Compound	System	Functional	Remark	Transition level above valence band of amorphous Al2O3 (+2/0) [eV]	Transition level below conduction band of amorphous Al2O3 (+2/0) [eV]	Transition level above valence band of amorphous SiO2 (+2/0) [eV]	Transition level below conduction band of amorphous SiO2 (+2/0) [eV]
O-vacancy defect near the interface of an amorphous Al2O3 film on amorphous SiO2	layer: amorphous Al2O3, distance from interface 1: 2.1 Å, bonded atoms: 3 Al	HSE06	one site in one model; an unsure charge correction; a lower structure may be missing; this method missed its lab check	3.87	1.57	4.39	3.08